At the r2SCAN+U level, Ni2 O8 Si2 Ti1 (C2/m) shows a magnetic moment of 0.00 μB per atom.